DFT results

orthorhombic indium(I) iodide (InI) in Cmcm, no. 63 / GGA-PBEsol / energy of formation -0.6 eV/atom; vs experiment: formation enthalpy = -116 kJ/mol, or -0.601 eV/atom (298 K)
monoclinic AgBP$_{2}$S$_{6}$ in C2, no. 5 / SevenNet-0 (machine-learned potential) (remark: doubtful: it includes the strain energy of another functional's geometry) / energy of formation -0.2 eV/atom
Cs4ZnHgCl8 in Pm / PET-OMat-S (machine-learned potential) / energy of formation -1.7 eV/atom
ScInAl2O6 in R3 / GGA-PBEsol / energy of formation -2.9 eV/atom
orthorhombic germanium diselenide (GeSe$_{2}$) in Fdd2, no. 43 / DFT-LDA / energy of formation -0.2 eV/atom; vs experiment: GeSe2 (phase not stated): formation enthalpy = -90 kJ/mol, or -0.311 eV/atom (298 K)
C14 TaCo$_{2}$ in P6$_{3}$/mmc, no. 194 / GGA-PBE / energy of formation -0.2 eV/atom
orthorhombic Ni$_{2}$GeSi in Pmc2$_{1}$, no. 26 / GGA-PBEsol (remark: doubtful: it includes the strain energy of another functional's geometry) / energy of formation -0.4 eV/atom
Nb2CN in P3m1 / PET-OMat-S (machine-learned potential) / energy of formation -0.4 eV/atom